DFT results

r²SCAN run on VPt2 on Ga2AsSb(110) finished: interfacial energy = 0.50 J/m²
r²SCAN with HSE06 band edges run on V₂Ga₅ contact on InGaP₂(001) (remark: this method failed its lab check) finished: Schottky barrier Φn = 0.80 eV, Schottky barrier Φp = 0.94 eV
r²SCAN+rVV10 run on P63/m Si3N4(10-10) on Fm-3m GeTe(100) finished: work of separation = 1.45 J/m², d_min (film–substrate) = 1.99 Å, interface dipole = 2.19 eV
r²SCAN with hybrid band edges, after melting in r²SCAN run on Si covered by ZrₓSi₁₋ₓO₂ (x = 0.7) (remark: this method failed its lab check) finished: conduction band offset (Zr₀.₇Si₀.₃O₂ relative to Si) = 1.53 eV, valence band offset (hole barrier) = 3.577 eV
r²SCAN+rVV10 run on Ir(111) on top of Ga₂O₃(010) (β-gallia type) (remark: this method failed a lab check: a work of adhesion's change between two substrates) finished: work of separation = 2.12 J/m², work of adhesion (capped at twice the metal surface energy) = 2.12 J/m², wetting angle θ = 106 degrees
r²SCAN+rVV10 with HSE06 band edges run on ZrN(100)/ZnSiN₂(010) (remark: this method failed a lab check: a barrier's change between two metals on one substrate) finished: Schottky barrier Φn = 2.38 eV, Schottky barrier Φp = 2.50 eV
r²SCAN+rVV10 with HSE06 band edges run on Ni(111) on top of fluorite-type PbF₂(110) finished: Schottky barrier Φn = 2.40 eV
r²SCAN+rVV10 run on In(101)/Ge(100) interface finished: d_min (film–substrate) = 2.73 Å, interface dipole = -0.41 eV
r²SCAN+rVV10 with HSE06 band edges run on W(110) contact to 1L MoS₂ (remark: the sheet didn't stay whole; this method failed a lab check: a barrier's change between two contacts, against spectra) finished: Schottky barrier Φn = 0.843 eV, Schottky barrier Φp = 1.235 eV
r²SCAN with HSE06 band edges run on La contact on O-terminated diamond(001) (remark: this method failed its lab check) finished: Schottky barrier Φn = 4.11 eV, Schottky barrier Φp = 1.19 eV
r²SCAN run on crystalline Ir₃Be deposited on ZrO₂ (remark: a learned potential made the glass; this method failed its lab check) finished: effective metal work function = 4.543 eV
r²SCAN run on RhSi contact on Si(001), with segregated F finished: interfacial energy = 0.51 J/m²